formula, space group, case, method, remark, isotropic ²⁷Al hyperfine coupling a [MHz], axial ²⁷Al hyperfine coupling b (A∥ = a + 2b) [MHz]
wurtzite AlN, P63mc, "complex of an yttrium dopant on an aluminum site and interstitial hydrogen, charge 0, spin 1/2, about Cs symmetry, nucleus: Al with 4 N at 1.88 to 1.89 Å, 3.9 Å from the atom with the most spin, mean of 2 alike", r²SCAN on HSE06 geometries, this charge is never the stable one; the isotropic part lacks core polarization, 32.0, 3.50
alpha-Al2O3, -, "complex of a carbon dopant on an aluminum site and a germanium dopant on an aluminum site, charge -1, spin 1/2, about C3 symmetry, nucleus: Al with 6 O at 1.89 to 1.94 Å, 2.95 Å from the atom with the most spin", PBEsol on HSE06 geometries, this charge is never the stable one; the isotropic part lacks core polarization, -7.00, 1.24